Calculated properties

When orthorhombic CuTi4N2 (Cmcm) is calculated with r2SCAN+rVV10, the calculated band gap Eg is 0.00 eV. We ran DFT (r2SCAN) on orthorhombic IrNi3Sc4 (111) (Pmmm) (treated as non-magnetic) and found that its E_vac − EF is 3.49 eV. We ran r2SCAN+rVV10 on the (010) surface of NbSe5 (Cmcm) and found that its E_vac − EF is 4.44 eV. We ran r2SCAN+rVV10 on trigonal La2CaTe3 (P-3m1) and found that its proportion of the equilibrium crystal habit covered by {0001} faces is 0.0 %. We ran DFT (r2SCAN) on rhombohedral Ga2AuPr (02-21) (R-3m) (remark: on (02−21), C next to Pr, H to Ga and Pr) and found that its E_ads(dissociated CH4, adjacent fragments, r2SCAN) is -0.02 eV. We ran a search for surface states (r2SCAN) on kesterite Ag2ZnGeS4 (I-4) (remark: may differ on a face or cut of like energy; a learned potential puts a cut that couldn't be used 0.11 J/m² lower) and found that its calculated in-gap extent of unoccupied surface states below the bulk CBM is 0.00 eV, its calculated extension of filled surface states into the gap from the valence band edge is 0.37 eV and its calculated total extent of surface states into the band gap is 0.37 eV. We ran r2SCAN+rVV10 on orthorhombic Sc2LiO3 (Immm) and found that its calculated band gap Eg is 0.00 eV. We ran DFT (r2SCAN) on tetragonal Cu4TlTe3 (102) (P4/mmm) and found that its E_vac − EF is 4.71 eV. When orthorhombic GaZnGeAs3 (011) (P2221) is calculated with DFT (r2SCAN), the surface energy γ is 0.71 J/m2. When PbTi2O6 (Pbcn) is calculated with DFT (r2SCAN), the Wulff-shape surface energy Σγ_hkl A_hkl/ΣA_hkl is 1.032 J/m2, the fraction of the Wulff shape covered by the predominant {hkl} family is 43 %, the flatness of the equilibrium crystal habit is 1.04, the elongation of the Wulff shape is 1.05, the Wulff crystal sphericity is 0.94 and the formation energy ΔEf for a 5 nm crystallite is -2.434 eV/atom. When monoclinic Pd3Ba5 (C2/m) is calculated with DFT (r2SCAN), the magnetic moment per atom is 0.00 Bohr magnetons per atom. When Ca7Tl3N2 (Cmmm) is calculated with DFT (r2SCAN), the magnetic moment per atom is 0.00 Bohr magnetons per atom. When 3C-AlN is calculated with r2SCAN+rVV10, the theoretical density is 3.27 g cm⁻³, the energy relative to competing phases is 25 meV/atom and the cohesive energy Ec is 5.92 eV/atom. In experiments on AlN (hexagonal, P63mc), the cohesive energy is 5.8 eV per atom (atomization energy from thermochemical data at 298 K). In experiments on AlN (point group 6mm, P63mc), the density is 3.26 g/cm³. When SrSi7As10 (P1) is calculated with derived from HSE06, and from the study of doping limits (r2SCAN, against HSE06's band edges), the energy difference between the n-type and p-type doping limits is 1.16 eV. We ran the study of adsorption in HSE06+D4 (starting from r2SCAN's structures) on monoclinic TiGa4O8 (20-1) (C2/m) and found that its hydrogen adsorption energy E_ads at the HSE06-D4 level is -0.20 eV. We ran DFT (r2SCAN) on trigonal Nb2C (P-3m1) and found that its average volume per atom is 14.1 Å^3/atom.